compound	case	theory	remark	result
reaction Rh(MeCp)(chd)* → Rh(chd)* + (MeCp)* on Rh(111) precovered with 5.7 NH per nm²	1.57 nm² cell, chd: 1,3-cyclohexadiene	harmonic transition-state theory on optB88-vdW//rev-vdW-DF2	the same calculation in rev-vdW-DF2 missed its lab check on clean surfaces' barriers; the barrier may be far too high, as the path may not begin at the reactant's lowest pose; DFT didn't follow the whole path; may be too fast, as any rise to the separated fragments isn't counted	log10 of the forward rate constant in s⁻¹ at 200 °C -3.0; log10 of the forward rate constant in s⁻¹ at 300 °C -0.3; log10 of the forward rate constant in s⁻¹ at 400 °C 1.5; log10 of the probability of reaction per impinging gas molecule at 300 °C, provided the layer does not block it -9.2
CH3Br* → CH3* + Br* on the Mo/N-terminated β-Mo2N(001) surface	-	harmonic transition-state theory on RPBE//rev-vdW-DF2	a structure isn't fully relaxed	log10 of the forward rate constant in s⁻¹ at 200 °C 9.1; log10 of the forward rate constant in s⁻¹ at 300 °C 9.9; log10 of the forward rate constant in s⁻¹ at 400 °C 10.4; log₁₀(k_−1/s⁻¹), reverse step, per site with θ = 1 for each reacting adsorbate, T = 300 °C -4.0; log10 of the reactive sticking coefficient at 300 °C -3.6
the reaction H2* → 2 H* on Ru(10-15) precovered with 3.0 tmm per nm²	1.35 nm² cell, tmm: trimethylenemethane	harmonic transition-state theory on r2SCAN+rVV10//rev-vdW-DF2	the same calculation in rev-vdW-DF2 missed its lab check on clean surfaces' barriers; the search may have missed a lower arrangement of the layer; no saddle was found on the path	log10 of the forward rate constant in s⁻¹ at 200 °C 12.8; log10 of the forward rate constant in s⁻¹ at 300 °C 13.0; log10 of the forward rate constant in s⁻¹ at 400 °C 13.1; log₁₀(k_−1/s⁻¹), reverse step, per site with θ = 1 for each reacting adsorbate, T = 300 °C 7.8; log10 of the probability of reaction per impinging gas molecule at 300 °C, provided the layer does not block it 0.0
N2H4* + Cl* → NH2NH* + HCl* over Ir(111) at an Cl precoverage of 7.8 per nm²	in-plane cell area 1.03 nm²	harmonic transition-state theory on optB88-vdW//rev-vdW-DF2	the same calculation in rev-vdW-DF2 missed its lab check on clean surfaces' barriers; the layer rearranges into a higher form than its reference, and a lower one may exist; the barrier may be too high, as the path starts above the reactants' lowest state; the search may have missed a lower arrangement of the layer	log10(kf/s⁻¹) at 200 °C, per site at unit coverages 3.2; log10(kf/s⁻¹) at 300 °C, per site at unit coverages 5.1; log10(kf/s⁻¹) at 400 °C, per site at unit coverages 6.4
reaction Al(EtCp)(CH3)* → Al(CH3)* + (EtCp)* on Al-terminated NiAl(100)	-	harmonic transition-state theory on rev-vdW-DF2	this method missed its lab check on barriers; an adsorbate's ring lies on the surface, and has nearly left its metal	log10 of the forward rate constant in s⁻¹ at 200 °C 9.7; log10 of the forward rate constant in s⁻¹ at 300 °C 10.4; log10 of the forward rate constant in s⁻¹ at 400 °C 10.9
reaction Me-amd* → CH3NC(CH2)NCH3* + H* on Al/Cu-terminated θ-CuAl2(101)	Me-amd: N,N'-dimethylacetamidinate	harmonic transition-state theory on optB88-vdW//rev-vdW-DF2	the same calculation in rev-vdW-DF2 missed its lab check on barriers	log10 of the forward rate constant in s⁻¹ at 200 °C -0.2; log10 of the forward rate constant in s⁻¹ at 300 °C 1.9; log10 of the forward rate constant in s⁻¹ at 400 °C 3.5; log₁₀(k_−1/s⁻¹), reverse step, per site with θ = 1 for each reacting adsorbate, T = 300 °C 5.9
reaction NiCp(NO)* → Ni(Cp)* + NO* on Ni-terminated δ-Ni2Si(100) (axes b < a < c)	-	harmonic transition-state theory on rev-vdW-DF2	this method missed its lab check on barriers; an adsorbate's ring lies on the surface, and has nearly left its metal	log10 of the forward rate constant in s⁻¹ at 200 °C 7.7; log10 of the forward rate constant in s⁻¹ at 300 °C 8.8; log10 of the forward rate constant in s⁻¹ at 400 °C 9.5
bond scission of adsorbed PF2 that gives PF* and F* on platinum (111)	-	harmonic transition-state theory on optB88-vdW//rev-vdW-DF2	the same calculation in rev-vdW-DF2 missed its lab check on barriers	log10 of the forward rate constant in s⁻¹ at 200 °C 0.8; log10 of the forward rate constant in s⁻¹ at 300 °C 2.9; log10 of the forward rate constant in s⁻¹ at 400 °C 4.4; log₁₀(k_−1/s⁻¹), reverse step, per site with θ = 1 for each reacting adsorbate, T = 300 °C 11.1
reaction Ni(tmeda)(CH3)Cl* → Ni(tmeda)Cl* + CH3* on Al-terminated Ni2Al3(10-11)	tmeda: tetramethylethylenediamine	harmonic transition-state theory on optB88-vdW//rev-vdW-DF2	the same calculation in rev-vdW-DF2 missed its lab check on barriers; a bond is so stretched that an adsorbate may be little more than its pieces	log10 of the forward rate constant in s⁻¹ at 200 °C 9.7; log10 of the forward rate constant in s⁻¹ at 300 °C 10.3; log10 of the forward rate constant in s⁻¹ at 400 °C 10.7
the reaction Mo(acac)3* + O* → Mo(acac)2* + CH3C(O)2CHC(CH3)O* on Mo(110) precovered with 6.8 O per nm²	1.75 nm² cell, acac: acetylacetonate	harmonic transition-state theory on r2SCAN+rVV10//rev-vdW-DF2	the same calculation in rev-vdW-DF2 missed its lab check on clean surfaces' barriers; a lower path, on which other bonds change too, may exist; may be too fast, as any rise to the separated fragments isn't counted	log10(kf/s⁻¹) at 200 °C, per site at unit coverages -7.2; log10(kf/s⁻¹) at 300 °C, per site at unit coverages -3.6; log10(kf/s⁻¹) at 400 °C, per site at unit coverages -1.1
elementary step CH3OH* → CH3* + OH* over Mo/Si-terminated MoSi2(110) (tetragonal phase)	-	harmonic transition-state theory on r2SCAN+rVV10//rev-vdW-DF2	the same calculation in rev-vdW-DF2 missed its lab check on barriers	log10 of the forward rate constant in s⁻¹ at 200 °C -2.6; log10 of the forward rate constant in s⁻¹ at 300 °C 0.3; log10 of the forward rate constant in s⁻¹ at 400 °C 2.3; log₁₀(k_−1/s⁻¹), reverse step, per site with θ = 1 for each reacting adsorbate, T = 300 °C -6.3; log10 of the reactive sticking coefficient at 300 °C -8.0
Al(CH3)2Cl* → Al(CH3)2* + Cl* on Al3Ta(110), Al-terminated, 8.6 CH3O nm⁻² precoverage	in-plane cell area 1.4 nm²	harmonic transition-state theory on r2SCAN+rVV10//rev-vdW-DF2	the same calculation in rev-vdW-DF2 missed its lab check on clean surfaces' barriers; an adsorbed state may be short-lived; the layer has a lower arrangement that the search missed; the saddle has no imaginary mode on a rigid slab; the surface itself rearranges; the layer rearranges into a higher form than its reference, and a lower one may exist; may be too fast, as any rise to the separated fragments isn't counted	log10 of the forward rate constant in s⁻¹ at 200 °C -12.7; log10 of the forward rate constant in s⁻¹ at 300 °C -8.9; log10 of the forward rate constant in s⁻¹ at 400 °C -6.2